{"formula": "Sr₂CaPBi", "sg": "P4/mmm", "xc": "r2SCAN", "conduction-band effective mass [m_e]": 0.05}
{"formula": "SnS", "sg": "P2₁/m", "xc": "rVV10", "directional harmonic mean hole mass ⟨1/m_h*⟩⁻¹ [m_e]": 0.184, "expt.": "SnS (orthorhombic, Pnma): hole mass 0.95 m_e (density-of-states)"}
{"formula": "Al₃PAs₂", "sg": "P3̄m1", "xc": "PBEsol", "E_f [eV/atom]": -0.3}
{"formula": "AgAl3P2Se2", "sg": "P-4m2", "xc": "HSE06", "atomic volume [Å³/atom]": 23}